Simulation summary

formula	symmetry	functional	remark	result
Li<sub>3</sub>Pd<sub>2</sub>H (lithium palladium hydride)	P-3m1, no. 164	DFT-r2SCAN	-	atomic volume 12 Å^3/atom
Ba2LuNbO6	Fm-3m	r²SCAN, of the electrons alone, at long wavelengths	-	index of refraction 2.132; birefringence 0.000
Nb<sub>3</sub>O<sub>7</sub>F	Cmm2, no. 35	DFT-r2SCAN	-	computed Kane energy parameter of the lowest vertical band-to-band transition 0.02 eV
MgMoTe<sub>2</sub>Br<sub>2</sub>	P3m1, no. 156	DFT-r2SCAN	or more	electron effective mass in the heaviest direction 50 m₀